Calculations on Heusler Co₂MnSb (at 1.5 GPa) with DFT (LDA) yield a magnetization M of 1.4 μ_B/atom.